Computed values

With HSE06 on r2SCAN geometries, we obtain for an In atom (bonded to 6 O; 3.20 Å from the defect) at an O vacancy holding one H (charge -1; as H on metal; the missing O was bonded to 1 In and 3 Zn; nearest metals In at 1.4 Å, Zn at 2.2 Å, Zn at 2.4 Å, Zn at 3.0 Å and In at 3.2 Å) in a-InGaZnO4 (remark: such values missed their lab check, which had only other elements; a learned potential made the glass; metals trap two of the electrons, and in HSE06 such forms are almost never as stable as charge +1; includes a lasting rearrangement of the glass) a C_Q(¹¹⁵In) of -123 MHz.